Task: estimate the r2SCAN+rVV10 result for an In atom (in Cl3In; bonded to 3 Cl, and to Si of the surface) of reacted InCl3 (inserted into a surface Si-Si bond) on hydrogen-passivated Si(100)-2×1 surface with a single H on every dimer atom (coverage 0.85 per nm²) (remark: other products may be lower).
Answer: length of the shortest indium–chlorine bond 2.35 Å, distance from In to its farthest bonded Cl neighbor 2.73 Å, adsorbate–substrate bond distance d(In–Si) 2.55 Å and vertical position with respect to the top non-H surface atom prior to adsorption 2.4 Å

Task: estimate the RPBE//r2SCAN+rVV10 result for the reaction Ru(EtCp)(dmpd) → C14H19Ru* + H* (by C-H scission; Ru(EtCp)(dmpd) = (2,4-dimethylpentadienyl)(ethylcyclopentadienyl)ruthenium) on bare W(110) surface (1.13 nm² cell) (remark: r2SCAN+rVV10 missed its lab check on barriers; crowded by its periodic images; from a constrained structure, not a true saddle; the adsorbed molecule has a nearly broken bond).
Answer: ΔE‡ (from the adsorbed state) 1.77 eV

Q: What does ωB97X-D3(BJ) give for gaseous SnH3(OSiMe3)⁺ (doublet, cation of: trihydrido(trimethylsiloxo)tin)?
A: The center–ligand internuclear distance R(Sn–H) is 1.689 Å, the Sn–O interatomic distance is 2.026 Å, the smallest H–Sn–H bond angle is 115 °, the θ_max(H–Sn–H) is 117 °, the smallest hydrogen–tin–oxygen angle is 101 ° and the widest H–Sn–O angle is 102 °.

Task: estimate the transition-state theory on rev-vdW-DF2//r2SCAN+rVV10 result for tricarbonyl(2,3-dimethylbutadiene)ruthenium adsorbed on a full inhibitor layer of acetic acid (bound by AcOH + OH* → C2H3O2* + H2O; 3.4 per nm²) on a-SiO2 slab with 4.1 surface OH per nm² (1.45 nm² cell) (remark: not checked against measurements; one patch of a glass that a learned potential made; the slab has a lower form; with estimated vibrations).
Answer: log10 k_des (k_des in s⁻¹) for desorption of the intact molecule at 150 °C 12.2

Task: estimate the scalar-relativistic LDA result for the Zr + Bi system (two neutral atoms in free space) (lowest electronic state found, relative to the separate atoms) (remark: not checked against measurements; lacks spin-orbit coupling, which matters here).
Answer: interaction potential at an internuclear distance of 1.1 Å 193.6 eV, interaction potential at an internuclear distance of 1.2 Å 129.7 eV, interaction potential at an internuclear distance of 1.3 Å 87.27 eV, interaction potential at an internuclear distance of 1.4 Å 58.58 eV, interaction potential at an internuclear distance of 1.5 Å 39.12 eV and interaction potential at an internuclear distance of 1.6 Å 25.92 eV

Task: estimate the RPBE result for the Ru–vacancy pair (Ru_Au–V_Au) in Au (in the lowest form on its migration path) (remark: a rival form or path lies close; the same calculation in PBEsol missed its lab check).
Answer: trace of the relaxation volume tensor -11.9 Å³

Task: estimate the HSE06 on r2SCAN geometries result for a Zn atom (bonded to 4 O at 1.94 to 2.10 Å) in amorphous phase of In-Ga-Zn-O with 1:1:2 cation stoichiometry (defect-free, quenched sample 6) (remark: such values missed their lab check; a learned potential made the glass; the sign means little, as η is near 1).
Answer: zinc-67 quadrupolar coupling C_Q -17.9 MHz

Task: estimate the DFT (PBEsol) result for wurtzite AlN with 8.33% Zn and 8.33% Hf on the cation sublattice ((0001) film at -3% biaxial strain, one quasi-random Al40Zn4Hf4N48 cell) (remark: the same calculation in r2SCAN+rVV10 missed its lab check).
Answer: optical dielectric constant normal to the c-axis 5.00 and electronic contribution-only relative permittivity ε_∞,33, 3 ∥ c 5.38

Q: What does ωB97M-V/SMD//B3LYP-D4 give for the aqueous cleavage of the Si-N bond of Si(NH2)2-NH in the ring Si(NH2)2NH(SiH2NH) (a cluster model of silicon nitride) by HF with H3O⁺ (3 further explicit waters, etchant at 1 mol/L, its parts already together, associative path) (remark: this method missed its lab check; the change with temperature is unreliable; ωB97M-V's Si-N barriers are far below those from measured etch rates)?
A: The overall free-energy barrier ΔG‡ (80 °C, largest climb from the reactants or any earlier minimum) is 13.8 kJ mol⁻¹ and the base-10 logarithm of the per-bond Eyring rate in s⁻¹ at 80 °C and a pre-associated etchant concentration of 1 mol L⁻¹ is 10.8.

Task: estimate the r2SCAN+rVV10 result for trimethyl(pyrrolidino)silane adsorbed on bare α-MoO3(010) (coverage 0.77 per nm², intact) (remark: the gap nearly closes, so it's sensitive to the cell and method; at best metastable, as a reacted form is lower in r2SCAN+rVV10).
Answer: total Bader charge summed over the adsorbate atoms, net of nuclear charge 0.58 e, change in vacuum level on adsorption -1.71 eV and unsigned net spin moment of the adsorbate by Hirshfeld population analysis 0.56 Bohr magnetons

Q: What does LAK on r2SCAN geometries give for a Zn atom (bonded to 5 O; 2.74 Å from the defect) at interstitial H (charge -1; as H on metal; nearest metals In at 1.8 Å, Zn at 2.3 Å, Zn at 2.6 Å, Zn at 2.7 Å and In at 3.2 Å) in amorphous In-Zn-O with In:Zn = 1:1 (remark: such values missed their lab check; a learned potential made the glass; usually not the lowest form at this charge)?
A: The zinc-67 quadrupolar coupling C_Q is 21.3 MHz.

Task: estimate the RPBE//rev-vdW-DF2 result for atomic nitrogen adsorbed as a layer on Al/Co-terminated CoAl(110) (0.91 nm² cell) (remark: not checked against measurements; the program warned about an electronic state).
Answer: mean formation energy per adsorbate at 4.4 per nm², against N2(g) -0.01 eV and mean formation energy per adsorbate at 6.6 per nm², against N2(g) 0.10 eV

Q: What does LAK on r2SCAN geometries give for a Ga atom (bonded to 4 O; 2.40 Å from the defect) at interstitial H (charge -1; as a hydroxyl; nearest metals Ga at 2.4 Å, Ga at 2.5 Å, Zn at 2.8 Å, Ga at 2.9 Å and Ga at 3.1 Å) in am-InGaZnO4 (remark: such values missed their lab check; a learned potential made the glass; metals trap two of the electrons, and in HSE06 such forms are almost never as stable as charge +1)?
A: The nuclear quadrupole coupling constant C_Q of ⁷¹Ga is 19.5 MHz.

Q: What does BEEF-vdW on rev-vdW-DF2 geometries give for an ordered monolayer of the thiol C12H10S (R-SH → RS* + H*, R = biphenyl-4-yl, H* on a surface anion) on adsorbate-free α-Al2O3(0001) (3.41 molecules per nm², 2 per cell) (remark: this kind of calculation missed its lab check; such changes were mostly too negative)?
A: The coating-induced work function change Δφ from the vacuum level shift under flat-band conditions is 0.69 eV.

Task: estimate the DFT (r2SCAN) result for Cu4MgY (F-43m, cubic).
Answer: lattice parameter a 7.1682 Å

Task: estimate the r2SCAN+rVV10 result for the reaction AsH3 → AsH2* + H* on pristine Ge(100) with tilted dimers in a p(2×2) arrangement (1.28 nm² cell).
Answer: length of the As-Ge bond created by the reaction, measured in the product 2.45 Å and length of the H-Ge bond created by the reaction, measured in the product 1.54 Å

Task: estimate the DFT (r2SCAN) result for the (501)[010] symmetric tilt grain boundary in θ-CuAl2 (remark: not checked against measurements).
Answer: GB energy 0.432 J/m² and V_exc/A -0.05 Å

Q: What does HISS give for a Ga dangling bond (backed by two As and one O) near the interface of Al2O3 on Ga-terminated GaAs(001) (0.8 Å into the GaAs from interface 1, the upper cation-terminated (001) face of GaAs against Al2O3, total charge +1, reaction: Ga-H + H in a bond of the channel → bare Ga + H2) (remark: one path at one site in one model; the bonds that change differ from those named; the reactants have a lower arrangement; not checked against measurements)?
A: The E(initial) − E(neutral DB) − E(H2, gas) − E(hole at GaAs VBM) is -0.96 eV.

Q: What does PBE0-D3(BJ) give for the gas-phase reaction Ti(tBu)(OMe)3 → TiH(OMe)3 + Me2C=CH2?
A: The imaginary frequency of the transition state (absolute value) is 444 cm^-1, the R_TS(C-H) for bond breaking is 1.678 Å, the R_TS(Ti-C) for bond breaking is 2.471 Å and the R_TS(Ti-H) for bond formation is 1.726 Å.

Q: What does transition-state theory on rev-vdW-DF2//r2SCAN+rVV10 give for the reaction O-H* + (O)2HfCl2* → (O)3HfCl* + HCl (later ligand exchange; following O-H* + HfCl4 → O-HfCl3* + HCl and then O-H* + O-HfCl3* → (O)2HfCl2* + HCl; the grafted Hf is bonded to three O of the surface; one surface proton has also moved) on hydroxylated monoclinic HfO2(001) with 7.6 bridging OH/nm² (1.06 nm² cell) (remark: r2SCAN+rVV10 missed its lab check on barriers; may be largely strain; the products lie above the transition state; the saddle may be that of another motion)?
A: The decadic logarithm of the kinetic constant for passing over the barrier, k in s⁻¹, at 100 °C is -2.5, the decadic logarithm of the kinetic constant for passing over the barrier, k in s⁻¹, at 200 °C is 1.0, the decadic logarithm of the kinetic constant for passing over the barrier, k in s⁻¹, at 300 °C is 3.3 and the decadic logarithm of the kinetic constant for passing over the barrier, k in s⁻¹, at 400 °C is 4.9.

Task: estimate the scalar-relativistic r2SCAN result for the Ca + Re system (two neutral atoms in free space) (lowest electronic state found).
Answer: HOMO energy at 2.2 Å -3.34 eV and HOMO energy at 2.4 Å -2.90 eV

Task: estimate the DFT (PBEsol) result for the band of the symmetric C-H stretch of CH3 bonded to Si (3 modes per cell) at the reacting site after the step O-H* + SiMe3(NMe2) → O-SiMe3* + HNMe2 on hydroxylated bixbyite In2O3(111) slab carrying 3.4 bridge-bonded OH per nm² (1.8 nm² cell) (remark: such values missed their lab check in r2SCAN+rVV10; the product may have lower forms).
Answer: intensity-weighted band center in the harmonic approximation 2926 cm^-1

Q: What does RPBE//rev-vdW-DF2 give for SiH2I adspecies on the Si-terminated (011) surface of IrSi (cell axes b < a < c) (remark: the same calculation in rev-vdW-DF2 missed its lab check; some starts fell apart, so it may be short-lived)?
A: The formation energy relative to SiH4(g), HI(g) and H2(g) is -1.75 eV.

Q: What does rev-vdW-DF2//r2SCAN+rVV10 give for InMe3 adsorbed on fluorinated bixbyite Y2O3(111), with 3.1 bridging F per nm² (coverage 0.52 per nm², intact) (remark: not checked against measurements)?
A: The adsorption energy, negative when adsorption is favourable is -1.41 eV.